First-principles data

With TASK on r2SCAN geometries, we obtain for silicon (space group Fd-3m) substitutionally doped with tin to 2.3×10²⁰ atoms/cm³ (0.463 atomic percent) (without spin-orbit coupling, periodic arrangement of neutral dopant atoms, undoped bulk r2SCAN cell dimensions) (remark: the same calculation in HSE06 missed its lab check) a theoretical bandgap shift upon doping, measured between the host-like band edges of -0.011 eV.

Calculations on rhombohedral InGaZnO<sub>4</sub> (R3m) with Mg substituting for 25% of the Zn (3.1×10²¹ dopants per cm³) (crystalline, Ga and Zn in distinct layers, ordered neutral dopants, lattice constants fixed at pristine r2SCAN values, SOC neglected) with HSE06 on r2SCAN geometries (remark: this method missed its lab check) yield a theoretical bandgap shift upon doping, measured between the host-like band edges of 0.230 eV.

Calculations on Bi-substituted SiGe (F-43m, 3.7% Bi occupancy on the Si site, 8.7×10²⁰ cm⁻³) (chemically ordered alloy, periodic neutral impurities, r2SCAN lattice of the undoped host, spin-orbit coupling neglected) with TASK on r2SCAN geometries (remark: the same calculation in HSE06 missed its lab check) yield a theoretical bandgap shift upon doping, measured between the host-like band edges of -0.084 eV.

With HSE06 on r2SCAN geometries, we obtain for the P63mc phase of GaN incorporating 1.2×10²¹ Be atoms per cm³ in place of 2.78% of its Ga atoms (without spin-orbit coupling, periodic arrangement of neutral dopant atoms, undoped bulk r2SCAN cell dimensions) (remark: this method missed its lab check) a theoretical bandgap shift upon doping, measured between the host-like band edges of -0.067 eV.

With HSE06 on r2SCAN geometries, we obtain for crystalline InAs (F-43m) containing 6.25 Zn_In impurities per hundred In sites (1.1×10²¹ cm⁻³) (periodic doping, neutral charge state, lattice vectors held at pristine r2SCAN+rVV10 values, SOC off) (remark: this method missed its lab check) a theoretical bandgap shift upon doping, measured between the host-like band edges of -0.014 eV.

With TASK on r2SCAN geometries, we obtain for Al-doped Si<sub>3</sub>Ge (P-4m2, 1.56% of Ge sites substituted, 1.9×10²⁰ cm⁻³) (chemically ordered alloy, periodic neutral impurities, r2SCAN lattice of the undoped host, spin-orbit coupling neglected) (remark: the same calculation in HSE06 missed its lab check) a theoretical bandgap shift upon doping, measured between the host-like band edges of -0.024 eV.

Calculations on In-substituted SiGe (F-43m, 3.12% In occupancy on the Ge site, 7.3×10²⁰ cm⁻³) (chemically ordered alloy, periodic neutral impurities, r2SCAN lattice of the undoped host, spin-orbit coupling neglected) with HSE06 on r2SCAN geometries (remark: this method missed its lab check) yield a theoretical bandgap shift upon doping, measured between the host-like band edges of -0.127 eV.

Calculations on N-substituted SiGe (F-43m, 3.12% N occupancy on the Si site, 7.3×10²⁰ cm⁻³) (chemically ordered alloy, periodic neutral impurities, r2SCAN lattice of the undoped host, spin-orbit coupling neglected) with TASK on r2SCAN geometries (remark: not checked against measurements) yield a theoretical bandgap shift upon doping, measured between the host-like band edges of 0.067 eV.

With r2SCAN, we obtain for the P63mc phase of ZnO incorporating 2.6×10²¹ Si atoms per cm³ in place of 6.25% of its Zn atoms (without spin-orbit coupling, periodic arrangement of neutral dopant atoms, undoped bulk r2SCAN cell dimensions) (remark: the same calculation in HSE06 missed its lab check) a theoretical bandgap shift upon doping, measured between the host-like band edges of -0.302 eV.

With r2SCAN, we obtain for 4H-SiC (P63mc) with Te on 1.56% of the Si sites (7.6×10²⁰ cm⁻³) (periodic array of neutral dopants, site beside 4 C (hexagonal), at the undoped r2SCAN lattice, site symmetry 3m, no spin-orbit coupling) (remark: not checked against measurements; another form is close in energy, and other methods may prefer it; other states lie between the host-like edges) a theoretical bandgap shift upon doping, measured between the host-like band edges of 0.010 eV.

With HSE06 on r2SCAN geometries, we obtain for rhombohedral InGaZnO<sub>4</sub> (R3m) with Si substituting for 11.1% of the Zn (1.4×10²¹ dopants per cm³) (crystalline, Ga and Zn in distinct layers, ordered neutral dopants, lattice constants fixed at pristine r2SCAN values, SOC neglected) (remark: this method missed its lab check) a theoretical bandgap shift upon doping, measured between the host-like band edges of -0.215 eV.

With LAK on r2SCAN geometries, we obtain for InGaZnO4 (R3m) with Hf on 6.25% of the In sites (7.7×10²⁰ cm⁻³) (crystal with Ga and Zn in separate layers, periodic array of neutral dopants, at the undoped r2SCAN lattice, site symmetry 3m, no spin-orbit coupling) (remark: the same calculation in HSE06 missed its lab check; another form is close in energy, and other methods may prefer it) a theoretical bandgap shift upon doping, measured between the host-like band edges of 0.024 eV.

Calculations on GaAs (F-43m) with Te on 3.7% of the As sites (8.1×10²⁰ cm⁻³) (periodic array of neutral dopants, at the undoped r2SCAN lattice, no spin-orbit coupling) with HSE06 on r2SCAN geometries (remark: this method missed its lab check) yield a theoretical bandgap shift upon doping, measured between the host-like band edges of 0.000 eV.

With HSE06 on r2SCAN geometries, we obtain for diamond (Fd-3m) with N on 1.56% of the C sites (2.8×10²¹ cm⁻³) (periodic array of neutral dopants, at the undoped r2SCAN lattice, site symmetry 3m, no spin-orbit coupling) (remark: not checked against measurements; other states lie between the host-like edges) a theoretical bandgap shift upon doping, measured between the host-like band edges of -0.065 eV and a theoretical E<sub>LUMO</sub> − E<sub>HOMO</sub> of the doped cell over the sampled k-points of 1.899 eV.

With TASK on r2SCAN geometries, we obtain for Si-substituted InP (F-43m, 1.56% Si occupancy on the P site, 3.1×10²⁰ cm⁻³) (periodic doping, neutral charge state, lattice vectors held at pristine r2SCAN+rVV10 values, SOC off) (remark: the same calculation in HSE06 missed its lab check) a theoretical bandgap shift upon doping, measured between the host-like band edges of -0.075 eV.

With LAK on r2SCAN geometries, we obtain for Sn-substituted GaAs (F-43m, 1.56% Sn occupancy on the Ga site, 3.4×10²⁰ cm⁻³) (without spin-orbit coupling, periodic arrangement of neutral dopant atoms, undoped bulk r2SCAN cell dimensions) (remark: the same calculation in HSE06 missed its lab check) a theoretical bandgap shift upon doping, measured between the host-like band edges of -0.035 eV.

With r2SCAN, we obtain for rhombohedral InGaZnO<sub>4</sub> (R3m) with Ta substituting for 25% of the In (3.1×10²¹ dopants per cm³) (crystalline, Ga and Zn in distinct layers, ordered neutral dopants, lattice constants fixed at pristine r2SCAN values, SOC neglected) (remark: the same calculation in HSE06 missed its lab check; its carriers are neither clearly free nor bound) a theoretical bandgap shift upon doping, measured between the host-like band edges of 0.003 eV.

Calculations on monoclinic β-Ga<sub>2</sub>O<sub>3</sub> (C2/m) with 4.17% of the Ga atoms replaced by Mo (1.6×10²¹ cm⁻³) (neutral dopants periodically arranged on sites with 6-fold oxygen coordination, undoped lattice constants from r2SCAN, SOC omitted) with TASK on r2SCAN geometries (remark: not checked against measurements; other states lie between the host-like edges) yield a theoretical bandgap shift upon doping, measured between the host-like band edges of 0.159 eV.

With r2SCAN, we obtain for monoclinic β-Ga<sub>2</sub>O<sub>3</sub> (C2/m) with 8.33% of the Ga atoms replaced by Zr (3.2×10²¹ cm⁻³) (neutral dopants periodically arranged on sites with 6-fold oxygen coordination, undoped lattice constants from r2SCAN, SOC omitted) (remark: the same calculation in HSE06 missed its lab check) a theoretical bandgap shift upon doping, measured between the host-like band edges of 0.269 eV.

With TASK on r2SCAN+rVV10 geometries, we obtain for 2H-phase MoS<sub>2</sub> (P63/mmc) with 2% V-for-Mo substitution (dopant concentration 3.7×10²⁰ cm⁻³) (layered crystal in bulk form, neutral dopant superlattice, r2SCAN+rVV10 cell parameters of the undoped host, SOC excluded) (remark: the same calculation in HSE06 missed its lab check; the band edge that is followed isn't the host's outermost in this method) a theoretical bandgap shift upon doping, measured between the host-like band edges of -0.035 eV.

With r2SCAN, we obtain for Si (Fd-3m) with Sb on 1.56% of the Si sites (7.7×10²⁰ cm⁻³) (periodic array of neutral dopants, at the undoped r2SCAN lattice, no spin-orbit coupling) (remark: the same calculation in HSE06 missed its lab check) a theoretical bandgap shift upon doping, measured between the host-like band edges of -0.019 eV.

With LAK on r2SCAN geometries, we obtain for In<sub>2</sub>O<sub>3</sub> (space group Ia-3) with 4.17% of the O atoms replaced by H (1.9×10²¹ cm⁻³) (without spin-orbit coupling, periodic arrangement of neutral dopant atoms, undoped bulk r2SCAN cell dimensions) (remark: the same calculation in HSE06 missed its lab check) a theoretical bandgap shift upon doping, measured between the host-like band edges of 0.462 eV.

With r2SCAN, we obtain for the P63mc phase of ZnO incorporating 1.2×10²¹ Sr atoms per cm³ in place of 2.78% of its Zn atoms (without spin-orbit coupling, periodic arrangement of neutral dopant atoms, undoped bulk r2SCAN cell dimensions) (remark: the same calculation in HSE06 missed its lab check) a theoretical bandgap shift upon doping, measured between the host-like band edges of 0.075 eV.

With LAK on r2SCAN geometries, we obtain for Si-substituted GaAs (F-43m, 1.56% Si occupancy on the Ga site, 3.4×10²⁰ cm⁻³) (without spin-orbit coupling, periodic arrangement of neutral dopant atoms, undoped bulk r2SCAN cell dimensions) (remark: the same calculation in HSE06 missed its lab check) a theoretical bandgap shift upon doping, measured between the host-like band edges of -0.055 eV.

With LAK on r2SCAN geometries, we obtain for Ga-substituted SiGe (F-43m, 0.926% Ga occupancy on the Ge site, 2.2×10²⁰ cm⁻³) (chemically ordered alloy, periodic neutral impurities, r2SCAN lattice of the undoped host, spin-orbit coupling neglected) (remark: the same calculation in HSE06 missed its lab check) a theoretical bandgap shift upon doping, measured between the host-like band edges of -0.026 eV.

With r2SCAN, we obtain for In<sub>2</sub>O<sub>3</sub> (space group Ia-3) with 6.25% of the In atoms replaced by Ti (1.9×10²¹ cm⁻³) (periodically repeated neutral dopants, site with 6 O neighbors and point symmetry 2, r2SCAN lattice constants of the pristine host, no SOC) (remark: the same calculation in HSE06 missed its lab check; another form is close in energy, and other methods may prefer it) a theoretical bandgap shift upon doping, measured between the host-like band edges of 0.166 eV.

Calculations on Si-substituted InP (F-43m, 1.56% Si occupancy on the In site, 3.1×10²⁰ cm⁻³) (periodic doping, neutral charge state, lattice vectors held at pristine r2SCAN+rVV10 values, SOC off) with LAK on r2SCAN geometries (remark: the same calculation in HSE06 missed its lab check) yield a theoretical bandgap shift upon doping, measured between the host-like band edges of -0.069 eV.

With TASK on r2SCAN geometries, we obtain for C-substituted InP (F-43m, 1.56% C occupancy on the P site, 3.1×10²⁰ cm⁻³) (periodic doping, neutral charge state, lattice vectors held at pristine r2SCAN+rVV10 values, SOC off) (remark: the same calculation in HSE06 missed its lab check) a theoretical bandgap shift upon doping, measured between the host-like band edges of -0.083 eV.

Calculations on 3C-SiC (F-43m) with Ga on 1.56% of the Si sites (7.6×10²⁰ cm⁻³) (periodic array of neutral dopants, at the undoped r2SCAN lattice, no spin-orbit coupling) with TASK on r2SCAN geometries (remark: the same calculation in HSE06 missed its lab check) yield a theoretical bandgap shift upon doping, measured between the host-like band edges of -0.051 eV.

Calculations on 2H-MoSe<sub>2</sub> (P63/mmc) doped on the Se site to As/(As + Se) = 6.25% (2.0×10²¹ cm⁻³) (layered crystal in bulk form, neutral dopant superlattice, r2SCAN+rVV10 cell parameters of the undoped host, SOC excluded) with TASK on r2SCAN+rVV10 geometries (remark: the same calculation in HSE06 missed its lab check) yield a theoretical bandgap shift upon doping, measured between the host-like band edges of -0.238 eV.

Calculations on crystalline InAs (F-43m) containing 6.25 B_In impurities per hundred In sites (1.1×10²¹ cm⁻³) (periodic doping, neutral charge state, lattice vectors held at pristine r2SCAN+rVV10 values, SOC off) with LAK on r2SCAN geometries (remark: the same calculation in HSE06 missed its lab check) yield a theoretical bandgap shift upon doping, measured between the host-like band edges of -0.232 eV.

Calculations on rhombohedral InGaZnO<sub>4</sub> (R3m) with Sc substituting for 25% of the In (3.1×10²¹ dopants per cm³) (crystalline, Ga and Zn in distinct layers, ordered neutral dopants, lattice constants fixed at pristine r2SCAN values, SOC neglected) with LAK on r2SCAN geometries (remark: the same calculation in HSE06 missed its lab check) yield a theoretical bandgap shift upon doping, measured between the host-like band edges of 0.275 eV.